Simulation summary

formula & case & theory & remark & standard Gibbs energy change at 25 °C [kJ/mol] \\
\hline
aqueous conversion of [Hf(C8H4O4)(OH)2(H2O)3] (distorted pentagonal bipyramidal, singlet, ligand bound by 2 carboxyl O) to [Hf(C8H5O4)(OH)3(H2O)2] (octahedral, singlet, ligand bound by 1 carboxyl O, protonated at carboxyl O) & balanced by liquid water; ligand, in any protonation state: phthalate & LC-ωPBE-D3(BJ)/SMD//B3LYP-D4 with no outer waters & not checked against measurements & -3.4 \\
aqueous conversion of [TeOCl(OH)2(H2O)]⁻ (distorted square pyramidal, singlet) to [TeOCl(OH)2]⁻ (seesaw, singlet) & equation balanced using liquid H2O & PBE0-D3(BJ)/SMD//B3LYP-D4 with no outer waters & not checked against measurements & -16.0 \\
the aqueous conversion of [Ba(HO2)(OH)(H2O)6] (distorted square antiprismatic, singlet, ligand bound by 1 OH, protonated at coordinated O) to [Ba(HO2)(OH)(H2O)5] (dodecahedral, singlet, ligand bound by 1 O and 1 OH, protonated at coordinated O) & balanced by liquid water; ligand, in any protonation state: peroxide & r2SCAN-D4/SMD//B3LYP-D4 with no outer waters & not checked against measurements & -4.4 \\
aqueous conversion of [Si(C9H6NO)(OH)4]⁻ (trigonal bipyramidal, singlet, ligand bound by 1 phenolic O) to [Si(C9H6NO)(OH)4]⁻ (octahedral, singlet, ligand bound by 1 phenolic O and 1 ring N) & ligand, in any protonation state: 8-hydroxyquinolinate & ωB97M-V/SMD//B3LYP-D4 with no outer waters & not checked against measurements & 5.2 \\
the aqueous conversion of [Ga(C2H8N2)3]³⁺ (octahedral, singlet, ligand bound by 6 amine N) to [Ga(C2H8N2)2(C2H9N2)(OH)]³⁺ (octahedral, singlet, ligand bound by 5 amine N, protonated at amine N) & balanced by liquid water; ligand, in any protonation state: ethylenediamine & LC-ωPBE-D3(BJ)/SMD//B3LYP-D4 with no outer waters & not checked against measurements & 28.8 \\
aqueous conversion of [In(C3H4N2)2(OH)(H2O)3]²⁺ (octahedral, singlet, ligand bound by 2 ring N, protonated at ring N ×2) to [In(C3H4N2)2(OH)(H2O)2]²⁺ (trigonal bipyramidal, singlet, ligand bound by 2 ring N, protonated at ring N ×2) & balanced by liquid water; ligand, in any protonation state: imidazole & ωB97M-V/SMD//B3LYP-D4 with no outer waters & not checked against measurements & 15.0 \\
aqueous conversion of [Ce(C2F3O2)(H2O)8]²⁺ (tricapped trigonal prismatic, doublet, ligand bound by 1 carboxyl O) to [Ce(C2F3O2)(H2O)7]²⁺ (square antiprismatic, doublet, ligand bound by 1 carboxyl O) & balanced by liquid water; ligand, in any protonation state: trifluoroacetate & ωB97M-V/SMD//B3LYP-D4 with 12 explicit outer waters and a learned potential's vibrations & not checked against measurements; unsure by about 10 kJ/mol & 10.0 \\
aqueous conversion of [Co(C3H4N2)2(OH)(H2O)3]⁺ (octahedral, quartet, ligand bound by 2 ring N, protonated at ring N ×2) to [Co(C3H3N2)(C3H4N2)(H2O)4]⁺ (octahedral, quartet, ligand bound by 2 ring N, protonated at ring N) & balanced by liquid water; ligand, in any protonation state: pyrazole & PBE0-D3(BJ)/SMD//B3LYP-D4 with no outer waters & not checked against measurements & -4.3 \\
aqueous conversion of [V(C3H2O4)(H2O)4]⁺ (octahedral, triplet, ligand bound by 2 carboxyl O) to [V(C3H3O4)(OH)(H2O)3]⁺ (octahedral, triplet, ligand bound by 2 carboxyl O, protonated at carboxyl O) & balanced by liquid water; ligand, in any protonation state: malonate & ωB97M-V/SMD//B3LYP-D4 with no outer waters & not checked against measurements & 17.1 \\
aqueous conversion of [WO2(C2H2O3)(OH)]⁻ (distorted square pyramidal, singlet, ligand bound by 1 alcohol O and 1 carboxyl O) to [WO2(C2H2O3)(OH)(H2O)]⁻ (octahedral, singlet, ligand bound by 1 alcohol O and 1 carboxyl O) & balanced by liquid water; ligand, in any protonation state: glycolate & r2SCAN-D4/SMD//B3LYP-D4 with no outer waters & not checked against measurements & 14.6 \\
aqueous conversion of [Co(C2H4NO2)3]⁻ (octahedral, quartet, ligand bound by 3 amine N and 3 carboxyl O) to [Co(C2H4NO2)3]⁻ (square pyramidal, doublet, ligand bound by 3 amine N and 2 carboxyl O) & ligand, in any protonation state: glycinate & ωB97M-V/SMD//B3LYP-D4 with no outer waters & not checked against measurements & 66.1 \\
aqueous conversion of [Ni(HO2)(H2O2)(O2)(H2O)3] (octahedral, quartet, ligand bound by 2 O and 1 OH, protonated at O ×2 and coordinated O) to [Ni(HO2)(H2O2)(O2)(H2O)2] (octahedral, doublet, ligand bound by 3 O and 1 OH, protonated at O ×2 and coordinated O) & balanced by liquid water; ligand, in any protonation state: peroxide & LC-ωPBE-D3(BJ)/SMD//B3LYP-D4 with no outer waters & not checked against measurements; a ligand is largely a radical, so the oxidation state is only formal & 16.1 \\
aqueous conversion of [Cu(C5H10NO2S)(H2O)3]⁺ (octahedral, doublet, ligand bound by 1 amine N, 1 carboxyl O and 1 thioether S) to [Cu(C5H10NO2S)(H2O)2]⁺ (square pyramidal, doublet, ligand bound by 1 amine N, 1 carboxyl O and 1 thioether S) & balanced by liquid water; ligand, in any protonation state: L-methioninate & ωB97M-V/SMD//B3LYP-D4 with no outer waters & not checked against measurements & -0.2 \\
aqueous conversion of [Ag(NO3)2(H2O)2]⁻ (tetrahedral, singlet, ligand bound by 2 O) to [Ag(NO3)2(H2O)]⁻ (square pyramidal, singlet, ligand bound by 4 O) & balanced by liquid water; ligand, in any protonation state: nitrate & ωB97M-V/SMD//B3LYP-D4 with 12 explicit outer waters and a learned potential's vibrations & not checked against measurements; unsure by about 10 kJ/mol & 6.0 \\
the aqueous conversion of [WO(C2O4)3]²⁻ (pentagonal bipyramidal, singlet, ligand bound by 6 carboxyl O) to [WO(C2HO4)(C2O4)2(OH)]²⁻ (pentagonal bipyramidal, singlet, ligand bound by 5 carboxyl O, protonated at carboxyl O) & balanced by liquid water; ligand, in any protonation state: oxalate & LC-ωPBE-D3(BJ)/SMD//B3LYP-D4 with no outer waters & not checked against measurements & 28.1 \\
aqueous conversion of [Cr(NO3)(OH)(H2O)4]⁺ (octahedral, quartet, ligand bound by 1 O) to [Cr(NO3)(OH)(H2O)3]⁺ (octahedral, quartet, ligand bound by 2 O) & balanced by liquid water; ligand, in any protonation state: nitrate & LC-ωPBE-D3(BJ)/SMD//B3LYP-D4 with no outer waters & not checked against measurements; a structure keeps a stray imaginary mode & 12.6 \\
aqueous conversion of [Ta(C6H4O2)2(OH)2]⁻ (distorted octahedral, singlet, ligand bound by 4 phenolic O) to [Ta(C6H4O2)2(OH)2(H2O)]⁻ (pentagonal bipyramidal, singlet, ligand bound by 4 phenolic O) & balanced by liquid water; ligand, in any protonation state: catecholate & PBE0-D3(BJ)/SMD//B3LYP-D4 with no outer waters & not checked against measurements & 34.1 \\
aqueous conversion of [Y(C3H2O4)2(H2O)5]⁻ (square antiprismatic, singlet, ligand bound by 3 carboxyl O) to [Y(C3H2O4)2(H2O)6]⁻ (dodecahedral, singlet, ligand bound by 2 carboxyl O) & balanced by liquid water; ligand, in any protonation state: malonate & r2SCAN-D4/SMD//B3LYP-D4 with no outer waters & not checked against measurements & 16.0 \\
aqueous conversion of [Ce(H3SiO4)2(H2O)6]²⁺ (dodecahedral, singlet, ligand bound by 2 O, protonated at O ×6) to [Ce(H3SiO4)2(H2O)5]²⁺ (capped octahedral, singlet, ligand bound by 2 O, protonated at O ×6) & balanced by liquid water; ligand, in any protonation state: silicate & LC-ωPBE-D3(BJ)/SMD//B3LYP-D4 with no outer waters & not checked against measurements & 15.4 \\
aqueous conversion of [Hg(CH2N5)2(H2O)2] (distorted seesaw, singlet, ligand bound by 2 ring N) to [Hg(CH2N5)2] (linear, singlet, ligand bound by 2 ring N) & balanced by liquid water; ligand, in any protonation state: 5-aminotetrazolate & PBE0-D3(BJ)/SMD//B3LYP-D4 with no outer waters & not checked against measurements & -9.9 \\
aqueous conversion of [Fe(C2H4NO2)2(H2O)2] (octahedral, quintet, ligand bound by 2 amine N and 2 carboxyl O) to [Fe(C2H4NO2)2(H2O)] (trigonal bipyramidal, quintet, ligand bound by 2 amine N and 2 carboxyl O) & balanced by liquid water; ligand, in any protonation state: glycinate & r2SCAN-D4/SMD//B3LYP-D4 with no outer waters & not checked against measurements & 2.3 \\
aqueous conversion of [Cd(C6H4O2)2(H2O)2]²⁻ (distorted trigonal bipyramidal, singlet, ligand bound by 3 phenolic O) to [Cd(C6H4O2)(C6H5O2)(OH)]²⁻ (tetrahedral, singlet, ligand bound by 3 phenolic O, protonated at phenolic O) & balanced by liquid water; ligand, in any protonation state: catecholate & PBE0-D3(BJ)/SMD//B3LYP-D4 with no outer waters & not checked against measurements & -2.8 \\
aqueous conversion of [Ce(C2H3O2)3(H2O)4] (distorted tricapped trigonal prismatic, doublet, ligand bound by 5 carboxyl O) to [Ce(C2H3O2)3(H2O)5] (capped square antiprismatic, doublet, ligand bound by 4 carboxyl O) & balanced by liquid water; ligand, in any protonation state: acetate & PBE0-D3(BJ)/SMD//B3LYP-D4 with no outer waters & not checked against measurements & 8.8 \\
aqueous conversion of [VF(OH)3(H2O)2]⁻ (octahedral, triplet) to [VF(OH)3(H2O)]⁻ (trigonal bipyramidal, triplet) & equation balanced using liquid H2O & ωB97M-V/SMD//B3LYP-D4 with 12 explicit outer waters and a learned potential's vibrations & not checked against measurements; unsure by about 10 kJ/mol & 4.0 \\
aqueous conversion of [VCl2(OH)2(H2O)2]⁻ (octahedral, triplet) to [VCl2(OH)2(H2O)]⁻ (trigonal bipyramidal, triplet) & equation balanced using liquid H2O & ωB97M-V/SMD//B3LYP-D4 with 12 explicit outer waters and a learned potential's vibrations & not checked against measurements; unsure by about 10 kJ/mol & 13.0 \\
aqueous conversion of [Ba(C2O4)(OH)(H2O)6]⁻ (distorted dodecahedral, singlet, ligand bound by 1 carboxyl O) to [Ba(C2O4)(OH)(H2O)5]⁻ (capped trigonal prismatic, singlet, ligand bound by 1 carboxyl O) & balanced by liquid water; ligand, in any protonation state: oxalate & PBE0-D3(BJ)/SMD//B3LYP-D4 with no outer waters & not checked against measurements & -7.3 \\
the aqueous conversion of [Rh(C2H7NO)(H2O)4]³⁺ (octahedral, singlet, ligand bound by 1 alcohol OH and 1 amine N, protonated at coordinated alcohol O) to [Rh(C2H7NO)(H2O)5]³⁺ (octahedral, singlet, ligand bound by 1 amine N, protonated at alcohol O) & balanced by liquid water; ligand, in any protonation state: ethanolamine & LC-ωPBE-D3(BJ)/SMD//B3LYP-D4 with no outer waters & not checked against measurements; a structure keeps a stray imaginary mode & 18.9 \\
aqueous conversion of [Hf(C2H5O2)(OH)5]²⁻ (octahedral, singlet, ligand bound by 1 alcohol O, protonated at alcohol O) to [Hf(C2H4O2)(OH)4]²⁻ (octahedral, singlet, ligand bound by 2 alcohol O) & balanced by liquid water; ligand, in any protonation state: ethylene glycol & ωB97M-V/SMD//B3LYP-D4 with 12 explicit outer waters and a learned potential's vibrations & not checked against measurements; unsure by about 10 kJ/mol & 8.0 \\
aqueous conversion of [Co(C2H7NO)2(H2O)2]³⁺ (octahedral, singlet, ligand bound by 2 alcohol OH and 2 amine N, protonated at coordinated alcohol O ×2) to [Co(C2H7NO)2(H2O)4]³⁺ (octahedral, singlet, ligand bound by 2 amine N, protonated at alcohol O ×2) & balanced by liquid water; ligand, in any protonation state: ethanolamine & PBE0-D3(BJ)/SMD//B3LYP-D4 with no outer waters & not checked against measurements & 35.2 \\
aqueous conversion of [Hf(C4H5NO4)(OH)2(H2O)3] (square antiprismatic, singlet, ligand bound by 1 amine N and 2 carboxyl O) to [Hf(C4H5NO4)(OH)2(H2O)2] (pentagonal bipyramidal, singlet, ligand bound by 1 amine N and 2 carboxyl O) & balanced by liquid water; ligand, in any protonation state: iminodiacetate & ωB97M-V/SMD//B3LYP-D4 with 12 explicit outer waters and a learned potential's vibrations & not checked against measurements; unsure by about 10 kJ/mol & 9.0 \\
aqueous conversion of [Cr(C2H5O7P2)(H2O)4] (octahedral, quartet, ligand bound by 2 phosphoryl O, protonated at alcohol O and phosphoryl O) to [Cr(C2H6O7P2)(OH)(H2O)3] (octahedral, quartet, ligand bound by 2 phosphoryl O, protonated at alcohol O and phosphoryl O ×2) & balanced by liquid water; ligand, in any protonation state: 1-hydroxyethane-1,1-diphosphonate & ωB97M-V/SMD//B3LYP-D4 with 12 explicit outer waters and a learned potential's vibrations & not checked against measurements; unsure by about 10 kJ/mol & 12.0 \\
aqueous conversion of [Fe(NO3)(OH)(H2O)4] (octahedral, quintet, ligand bound by 1 O) to [Fe(NO3)(OH)(H2O)3] (octahedral, quintet, ligand bound by 2 O) & balanced by liquid water; ligand, in any protonation state: nitrate & r2SCAN-D4/SMD//B3LYP-D4 with no outer waters & not checked against measurements & -10.0 \\